Computed values

GaCuPd2 (I4/mmm, tetragonal) by DFT (r2SCAN) → total magnetic moment per atom 0.00 μB/atom